* Ba₂ScTaS₆ (space group #14): DFT (r2SCAN) modulus of the scandium nuclear quadrupole coupling e²Qq/h 0.930 MHz, highest NQR transition frequency for Sc 0.188 MHz, Vzz(Ta) 1.26 ×10²¹ V/m², Ta quadrupolar asymmetry parameter ηQ 0.54, modulus of the tantalum nuclear quadrupole coupling e²Qq/h 96.7 MHz, highest NQR transition frequency for Ta 20.1 MHz
* TaV₂Mo (space group #123): DFT (r2SCAN) modulus of the vanadium nuclear quadrupole coupling e²Qq/h 0.530 MHz, highest NQR transition frequency for V 0.114 MHz, Vzz(Mo) -0.94 ×10²¹ V/m², Mo quadrupolar asymmetry parameter ηQ 0.00, modulus of the molybdenum nuclear quadrupole coupling e²Qq/h 0.499 MHz, highest NQR transition frequency for Mo 0.150 MHz
* K₂CuMgCl₅ (space group #36): r²SCAN+rVV10 modulus of the magnesium nuclear quadrupole coupling e²Qq/h 4.01 MHz, highest NQR transition frequency for Mg 1.11 MHz
* ScRuH₃ (space group #36): DFT (r2SCAN) modulus of the ruthenium nuclear quadrupole coupling e²Qq/h 133 MHz, highest NQR transition frequency for Ru 38.9 MHz
* TaOIBrCl (space group #12): r²SCAN+rVV10 modulus of the chlorine nuclear quadrupole coupling e²Qq/h 14.9 MHz, highest NQR transition frequency for Cl 8.18 MHz
* Ba₂ScMg₂Bi₄ (space group #12): r²SCAN+rVV10 modulus of the scandium nuclear quadrupole coupling e²Qq/h 7.27 MHz, highest NQR transition frequency for Sc 1.50 MHz, Vzz(Mg) 0.85 ×10²¹ V/m², Mg quadrupolar asymmetry parameter ηQ 0.01, modulus of the magnesium nuclear quadrupole coupling e²Qq/h 4.07 MHz, highest NQR transition frequency for Mg 1.22 MHz
* Li3AlSb2 (space group Ibam): DFT (r2SCAN) modulus of the antimony nuclear quadrupole coupling e²Qq/h 184 MHz, highest NQR transition frequency for Sb 54.7 MHz
* ZnInP (space group #166): DFT (r2SCAN) modulus of the indium nuclear quadrupole coupling e²Qq/h 45.0 MHz, highest NQR transition frequency for In 7.50 MHz, Vzz(P) 1.83 ×10²¹ V/m², P quadrupolar asymmetry parameter ηQ 0.00
* C₈H₁₂ClNO₂ (space group #9): r²SCAN+rVV10 modulus of the chlorine nuclear quadrupole coupling e²Qq/h 6.30 MHz, highest NQR transition frequency for Cl 3.30 MHz
* Cs₂Pt(CN)₄Br₂ (space group #15): DFT (r2SCAN) modulus of the bromine nuclear quadrupole coupling e²Qq/h 503 MHz, highest NQR transition frequency for Br 252 MHz
* C₁₃H₁₉AlCl₂N₂ (space group #15): r²SCAN+rVV10 modulus of the aluminum nuclear quadrupole coupling e²Qq/h 6.86 MHz, highest NQR transition frequency for Al 1.89 MHz, Vzz(Cl) 11.1 ×10²¹ V/m², Cl quadrupolar asymmetry parameter ηQ 0.20, modulus of the chlorine nuclear quadrupole coupling e²Qq/h 21.8 MHz, highest NQR transition frequency for Cl 11.0 MHz
* MgRuSi (space group #69): DFT (r2SCAN) modulus of the ruthenium nuclear quadrupole coupling e²Qq/h 47.5 MHz, highest NQR transition frequency for Ru 14.2 MHz, Vzz(Si) 8.10 ×10²¹ V/m², Si quadrupolar asymmetry parameter ηQ 0.48
* Ca₃S₂Cl₂ (space group #12): r²SCAN+rVV10 modulus of the chlorine nuclear quadrupole coupling e²Qq/h 3.90 MHz, highest NQR transition frequency for Cl 1.95 MHz
* MgScAlS4 (space group Imma): DFT (r2SCAN) modulus of the scandium nuclear quadrupole coupling e²Qq/h 7.87 MHz, highest NQR transition frequency for Sc 1.63 MHz, Vzz(Al) -0.69 ×10²¹ V/m², Al quadrupolar asymmetry parameter ηQ 0.86, modulus of the aluminum nuclear quadrupole coupling e²Qq/h 2.45 MHz, highest NQR transition frequency for Al 0.665 MHz
* Na₂CoGeO₄ (space group #7): r²SCAN+U modulus of the germanium nuclear quadrupole coupling e²Qq/h 3.35 MHz, highest NQR transition frequency for Ge 0.551 MHz
* ScHfBi (space group #139): DFT (r2SCAN) modulus of the hafnium nuclear quadrupole coupling e²Qq/h 1146 MHz, highest NQR transition frequency for Hf 243 MHz, Vzz(Bi) 3.09 ×10²¹ V/m², Bi quadrupolar asymmetry parameter ηQ 0.00, modulus of the bismuth nuclear quadrupole coupling e²Qq/h 31.6 MHz, highest NQR transition frequency for Bi 5.26 MHz
* CaNiCuGe2 (space group I-4m2): DFT (r2SCAN) modulus of the nickel nuclear quadrupole coupling e²Qq/h 1.11 MHz, highest NQR transition frequency for Ni 0.554 MHz, Vzz(Cu) 0.99 ×10²¹ V/m², Cu quadrupolar asymmetry parameter ηQ 0.00, modulus of the copper nuclear quadrupole coupling e²Qq/h 5.29 MHz, highest NQR transition frequency for Cu 2.64 MHz
* Li3CeS3 (space group R-3): DFT (r2SCAN) modulus of the sulfur nuclear quadrupole coupling e²Qq/h 2.48 MHz, highest NQR transition frequency for S 1.28 MHz
* NbIrAuZn (space group #99): DFT (r2SCAN) modulus of the zinc nuclear quadrupole coupling e²Qq/h 3.61 MHz, highest NQR transition frequency for Zn 1.08 MHz
* CuAu-I ordered InGaAs₂: r²SCAN+rVV10 modulus of the gallium nuclear quadrupole coupling e²Qq/h 5.51 MHz, highest NQR transition frequency for Ga 2.76 MHz, Vzz(As) -3.22 ×10²¹ V/m², As quadrupolar asymmetry parameter ηQ 0.66, modulus of the arsenic nuclear quadrupole coupling e²Qq/h 24.2 MHz, highest NQR transition frequency for As 13.0 MHz
* LaCu3Al2 (space group Cmcm): DFT (r2SCAN) modulus of the aluminum nuclear quadrupole coupling e²Qq/h 2.53 MHz, highest NQR transition frequency for Al 0.725 MHz
* CaNiGeSi (space group Cmcm): DFT (r2SCAN) modulus of the nickel nuclear quadrupole coupling e²Qq/h 5.81 MHz, highest NQR transition frequency for Ni 3.17 MHz, Vzz(Ge) 4.34 ×10²¹ V/m², Ge quadrupolar asymmetry parameter ηQ 0.58, modulus of the germanium nuclear quadrupole coupling e²Qq/h 20.5 MHz, highest NQR transition frequency for Ge 3.33 MHz
* BaMg₂InGa (space group #107): DFT (r2SCAN) modulus of the magnesium nuclear quadrupole coupling e²Qq/h 2.20 MHz, highest NQR transition frequency for Mg 0.656 MHz, Vzz(Ga) 2.55 ×10²¹ V/m², Ga quadrupolar asymmetry parameter ηQ 0.00, modulus of the gallium nuclear quadrupole coupling e²Qq/h 10.5 MHz, highest NQR transition frequency for Ga 5.26 MHz
* Y3Mg2RuIr2Zn (space group Amm2): DFT (r2SCAN) modulus of the ruthenium nuclear quadrupole coupling e²Qq/h 45.9 MHz, highest NQR transition frequency for Ru 13.2 MHz, Vzz(Zn) 2.44 ×10²¹ V/m², Zn quadrupolar asymmetry parameter ηQ 0.59, modulus of the zinc nuclear quadrupole coupling e²Qq/h 7.19 MHz, highest NQR transition frequency for Zn 2.03 MHz
* Mg₂Co₂Ga (space group #71): DFT (r2SCAN) modulus of the cobalt nuclear quadrupole coupling e²Qq/h 30.9 MHz, highest NQR transition frequency for Co 6.43 MHz, Vzz(Ga) 15.0 ×10²¹ V/m², Ga quadrupolar asymmetry parameter ηQ 0.68, modulus of the gallium nuclear quadrupole coupling e²Qq/h 62.2 MHz, highest NQR transition frequency for Ga 33.4 MHz
* TaW5Mo2 (space group Pbam): DFT (r2SCAN) modulus of the molybdenum nuclear quadrupole coupling e²Qq/h 0.362 MHz, highest NQR transition frequency for Mo 0.103 MHz
* NiAs-type CoSb (space group P63/mmc): DFT (r2SCAN) modulus of the antimony nuclear quadrupole coupling e²Qq/h 143 MHz, highest NQR transition frequency for Sb 42.9 MHz
* kyawthuite (BiSbO4) (space group C2/c): DFT (r2SCAN) modulus of the antimony nuclear quadrupole coupling e²Qq/h 50.9 MHz, highest NQR transition frequency for Sb 15.0 MHz
* Sc₂TaPd₉ (space group #123): DFT (r2SCAN) modulus of the tantalum nuclear quadrupole coupling e²Qq/h 313 MHz, highest NQR transition frequency for Ta 67.2 MHz
* CaSc2Ga4 (space group Immm): DFT (r2SCAN) modulus of the scandium nuclear quadrupole coupling e²Qq/h 6.43 MHz, highest NQR transition frequency for Sc 1.37 MHz
* C16H10ClNO2 (space group P-1): r²SCAN+rVV10 modulus of the chlorine nuclear quadrupole coupling e²Qq/h 68.0 MHz, highest NQR transition frequency for Cl 34.1 MHz
* ZrCoGe (space group #62): DFT (r2SCAN) modulus of the cobalt nuclear quadrupole coupling e²Qq/h 41.9 MHz, highest NQR transition frequency for Co 8.14 MHz, Vzz(Ge) 2.98 ×10²¹ V/m², Ge quadrupolar asymmetry parameter ηQ 0.90, modulus of the germanium nuclear quadrupole coupling e²Qq/h 14.1 MHz, highest NQR transition frequency for Ge 2.19 MHz